DFT results

| compound | space group | theory | result |
|---|---|---|---|
| NaZnHSe | No. 166 | r²SCAN | energy spacing of the two uppermost valence bands 0.16 eV |
| Ba2Cu3 | No. 166 | r²SCAN | ε″ (interband, 3 eV) 9.4; ε″ (interband, 5 eV) 3.0 |
| NiZnGa | No. 131 | r²SCAN | shear modulus μ 57.1 GPa; tensile modulus 148 GPa; lateral contraction ratio ν 0.29; crystal density 7.28 g/cm³; K 117 GPa; elastic anisotropy index Aᵁ 1.1 |
| MgAuP | P3m1 | r²SCAN | B0 75 GPa |
| SrCu3Sn2 | C2/m | r²SCAN | reflectance at 450 nm 48 %; reflectance at 550 nm 47 %; reflectance at 633 nm 49 %; reflectance at 650 nm 50 % |
| Eu2GeMoO8 | No. 82 | r²SCAN | NV (300 K) 5.1e+20 cm^-3; energy separation to the next valence band of the same spin 0.00 eV; energy distance to the opposite-spin VBM 0.28 eV |
| AgCdF6 | P-1 | r²SCAN | ΔHf -1.51 eV per atom |
| Ca3Ga2P4 | C2/c | r²SCAN | conduction-band density-of-states effective mass 1.1 m_e; effective density of states in the conduction band at 300 K 2.7e+19 cm^-3; energy distance from the lowest conduction band to the next 0.01 eV; effective mass (holes) 0.38 m_e; valence-band density-of-states effective mass 0.40 m_e; NV (300 K) 6.3e+18 cm^-3 |